Calculated properties

Calculations on TlEuI3 [Cmcm] with HSE yield a theoretical Eg of 2.89 eV.